DFT results

formula & system & theory & remark & mobile cation height relative to the layer center, up positive [Å] \\
\hline
single-layer AgInP$_{2}$Se$_{6}$ with the CuInP$_{2}$S$_{6}$ structure & P down, relaxed from a polar starting geometry & r2SCAN+rVV10 & this method missed its lab check; it has no polar well & -0.007 \\